crystal  space group  functional  bulk modulus B0 [GPa]
LiAg3Cd2Ge2Se6Te2  P1  PET-OMat-S (machine-learned potential)  38
Sc3BiS6  P2_1/m  DFT (PBEsol)  80
Ba2SiO2S2  P2_1/m  DFT (PBEsol)  45
ZrCoSi  P2_1/m  DFT (PBEsol)  184
Fe2PtAl3  P4/mmm  MACE-MPA-0 (machine-learned potential)  172
Co4PtAl5  P4/mmm  DFT (PBEsol)  196
MgTaIrZn  F-43m  MACE-MPA-0 (machine-learned potential)  154
Li4V4Os4SnPb3  P-43m  PET-MAD-S 1.6+D3(BJ) (machine-learned potential)  163
TaNi7As2  I4/mmm  MACE-MPA-0 (machine-learned potential)  178
Rh3Sn  Fmmm  hybrid DFT (HSE06)  232
NbW2Mo3  Cmmm  PET-MAD-S 1.6 (machine-learned potential)  189
TiPt7  I4/mmm  MACE-MPA-0 (machine-learned potential)  250